Calculated properties

[PBEsol] Zr4TiN5 in R-3m, +1% isotropic strain within the (0001) plane: strain perpendicular to the (0001) plane = -0.794 %
[PBEsol] WNbC in P3m1, cell parameters taken from TaNbC: density of states within about 0.2 eV of the Fermi energy = 0.383 states/eV per atom, mean Fermi speed = 6.144 10⁵ m/s, ħω_p (directional average) = 5.504 eV, intraband plasma frequency ωp (E ∥ ab) = 5.338 eV, mean ρ0 × λ over crystal directions = 10.79 10⁻¹⁶ Ω m², resistivity–mean free path product in the basal plane = 11.39 10⁻¹⁶ Ω m²
[PBEsol] ZrNbSi4 in Amm2, on the lattice of TiNbSi4: average distance from each atom to its closest neighbor = 2.493 Å, ⟨d⟩ from the Zr site to its 10 NNs = 2.688 Å
[GW (G0W0 from PBE)] InAlN2 in P-6m2, at 16 GPa: computed direct gap Eg,dir = 2.831 eV; vs experiment: Al0.5In0.5N (alloy, wurtzite, P63mc): optical gap 2.56 eV (film, sputtered on sapphire, degenerate n-type 10^20-10^21 cm-3, Burstein-Moss shifted)
[PBE] Cd2Hg3Zn3S8 in P3m1: unit cell dimension a = 4.068 Å, unit cell dimension c = 26.94 Å, calculated density = 5.503 g/cm3, average distance from each atom to its closest neighbor = 2.458 Å
[Stillinger-Weber (force field)] WMoTe4, 2D form, under an in-plane biaxial strain of -0.8% (remark: without LO-TO splitting): highest phonon wavenumber at q = 0 (without LO–TO splitting) = 315 1/cm
[optB86b-vdW] Nb2W3C2N3 in Pm: computed energy band gap = 0.0 eV
[PET-OMat-S (machine-learned potential)] SnGeSi6O16 in C2, -2% isotropic strain within the (010) plane: energy relative to the unstrained structure = 1.650 meV/atom, average in-plane stress (σxx + σyy)/2 (tensile > 0) = -0.850 GPa